Simulation summary

Ge(100)-(2×1), with one OH and one H on each dimer, and every OH on the same side of the row, reaction O-H* + AlCl3 → O-AlCl2* + HCl (first ligand exchange), 1.28 nm² cell by rev-vdW-DF2//r2SCAN+rVV10 (remark: not checked against measurements) -> ΔE_ads before reaction (negative if bound) -2.19 eV, reaction energy with both reactants and products at infinite separation -1.13 eV, E(adsorbed products) − E(separated reactants), before desorption -1.37 eV, desorption energy of the gas-phase product 0.23 eV